1. orthorhombic CdYCsSe3(010) (Cmcm): r2SCAN meta-GGA surface energy 0.22 J/m2
2. orthorhombic IrSbS (Pca2_1): HSE06 hybrid DFT theoretical least direct gap 2.31 eV